Computed values

A (100) film of SrMg2PtGa (about 9 Å thick, with Al for the outermost Ga) was studied in DFT-PBEsol, where its WF equals 3.43 eV.

The (110) surface of La2Si2O7 [C2/m] (17.0 Å film) was studied in DFT (r2SCAN), where its specific surface energy equals 0.89 J/m².

Within mTASK, Pb3SnSSe3 [P1, triclinic] is found to have a theoretical maximum bandgap in the neighbourhood of the Fermi energy of 1.161 eV and a theoretical HOMO-LUMO gap of 1.161 eV.

Within HSE12s, a (11-20) slab of TaNiSi [R-3m, rhombohedral] (5.8 Å film) (remark: doubtful: it includes the strain energy of another functional's geometry) is found to have a specific surface energy of 2.29 J/m².

The neutral point defect Cu_Pt (next to 8 Cu and 4 Pt) in Pt3Cu5 [Cmmm, orthorhombic] (32-atom cell) was studied in DFT-PBEsol, where its density of electronic states g(E) within roughly 0.4 eV on either side of the Fermi level equals 0.652 states/eV per atom.

A neutral P vacancy (next to 4 Ga) in Ga7AlN6P2 [Pm] (32-atom cell) was studied in DFT (r2SCAN), where its average nearest-neighbor outward relaxation at the defect site equals -0.209 Å and its greatest distance moved by any host atom equals 0.409 Å.

Within MS-B86bl, the neutral point defect Mo_Hf (site 2 of 2) in Hf2Ta5MoC6 [P1, triclinic] (28-atom cell, from the pure elements) (remark: doubtful: it includes the strain energy of another functional's geometry) is found to have an energy of formation of 2.00 eV.

Within hybrid DFT (HSE06), the (100) surface of Al5P2Sb3 [I-4m2] (4.2 Å film) (remark: doubtful: it includes the strain energy of another functional's geometry) is found to have a specific surface energy of 0.56 J/m².

Within hybrid DFT (HSE06), Ba substituting for Sr in SrCaN4 [C2] (1 in 4) is found to have a density of electronic states g(E) within roughly 0.4 eV on either side of the Fermi level of 0.351 states/eV per atom.

Within DFT-PBEsol, a (110) slab of TaNbVW [F-43m, cubic] (6.7 Å film) is found to have a WF of 4.81 eV.

Within DFT (LDA), a (100) slab of BaAuGe2 [Cmcm, orthorhombic] (11.8 Å film) (remark: doubtful: it includes the strain energy of another functional's geometry) is found to have a specific surface energy of 1.01 J/m².

A (100) slab of AgCuAl2Te4 [I-42m, tetragonal] (15.2 Å film) was studied in HSEsol, where its theoretical minimum direct energy gap equals 1.289 eV.

The point defect N_Te in rock-salt tin telluride [Fm-3m, cubic] (1 in 16) was studied in DFT (r2SCAN), where its unit-cell edge length a equals 6.354 Å, its average nearest-neighbor distance at the 6-coordinate dopant site equals 3.003 Å and its change in cell volume per atom equals -0.814 %.

Within DFT-PBEsol, MgCd2HgTe4 [I-4, tetragonal] is found to have a bulk modulus of 40 GPa.

Sn2Ge2SeTe3 [P-1, triclinic] was studied in hybrid DFT (HSE06), where its V/N equals 28.2 Å^3/atom.

Within DFT (r2SCAN), the point defect Hf_Ru in CsCl-type VRu (12.5% Hf) is found to have a density of electronic states g(E) within roughly 0.4 eV on either side of the Fermi level of 1.238 states/eV per atom.

The point defect P_N in Ti4WC4N [R-3m, rhombohedral] (1 in 4) was studied in DFT-PBEsol, where its density of electronic states g(E) within roughly 0.4 eV on either side of the Fermi level equals 0.326 states/eV per atom.

Within DFT (LDA), Cu3Ga8Ge4 [C2, monoclinic] (remark: doubtful: it includes the strain energy of another functional's geometry) is found to have a heat of formation of 0.03 eV per atom.

A neutral P vacancy (7-fold site) in SrMg5P4 [P-3m1] (40-atom cell) was studied in DFT (LDA) (remark: doubtful: the moment doesn't fit the electron count, so bands are partly filled on this k-mesh), where its total spin moment per cell equals 0.894 μB and its largest local magnetic moment (spin contribution) equals 0.022 μB.

The neutral point defect V_S (site 1 of 4) in TiPtS4 [P-3m1, trigonal] (36-atom cell) was studied in r2SCAN+D3(BJ), where its theoretical maximum bandgap in the neighbourhood of the Fermi energy equals 0.415 eV and its theoretical HOMO-LUMO gap equals 0.000 eV.

Within DFT-PBEsol, a sheet of ZnMoF6 is found to have a VBM depth below vacuum of 5.85 eV.

A sheet of α-TiCl3 [R-3] (2 layers) was studied in r2SCAN+D3(BJ), where its electron affinity equals 5.06 eV.

Within PBEsol+D3(BJ), the (010) surface of CuAlSTe [Cc] (11.9 Å film) (remark: doubtful: it includes the strain energy of another functional's geometry) is found to have a specific surface energy of 0.80 J/m².

A (100) slab of YHOSe [P21/m, monoclinic] (20.6 Å film) was studied in hybrid DFT (HSE06), where its specific surface energy equals 0.48 J/m².

The point defect Zn_Cu in Pt3Cu2Al10 [I4/mmm, tetragonal] (1 in 4) was studied in DFT (LDA), where its density of electronic states g(E) within roughly 0.4 eV on either side of the Fermi level equals 0.359 states/eV per atom.

Within DFT (LDA), a (11-20) slab of YCo2Zn [R3m, rhombohedral] (8.0 Å film) (remark: doubtful: it includes the strain energy of another functional's geometry) is found to have a specific surface energy of 1.93 J/m².

The point defect In_Ta in γ-Ba4Ta2O9 [P63/m, hexagonal] (1 in 4) was studied in BLYP (remark: doubtful: it includes the strain energy of another functional's geometry), where its substitution energy E_sub equals 9.93 eV.

Within SCAN+rVV10, a (10-11) slab of IrRh2In4 [R-3m, rhombohedral] (11.5 Å film) is found to have a WF of 4.33 eV.

Sc4Zr2Al2SiC [I4/mmm] was studied in DFT (r2SCAN), where its V/N equals 21.0 Å^3/atom.

Within AM05, MgCoGe [P4/nmm, tetragonal] is found to have a density of electronic states g(E) within roughly 0.4 eV on either side of the Fermi level of 0.617 states/eV per atom.

A (100) slab of Ag2Cu3 [P4/mmm, tetragonal] (4.2 Å film) was studied in HISS, where its density of electronic states g(E) within roughly 0.2 eV on either side of the Fermi level equals 0.226 states/eV per atom.

Within DFT (LDA), BiSbSe3 [Pmn21, orthorhombic] (remark: doubtful: it includes the strain energy of another functional's geometry) is found to have a heat of formation of -0.28 eV per atom.